the water-solvated [B(HO2)(OH)2] complex (trigonal planar, singlet, ligand bound by 1 O, protonated at O; ligand, in any protonation state: peroxide) was studied in B3LYP-D4/C-PCM with no outer waters, where its B–ligand bond length (O donor) equals 1.398 Å, its min. bond length (B-OH) equals 1.357 Å and its max. boron–hydroxide bond length r(B–OH) equals 1.362 Å.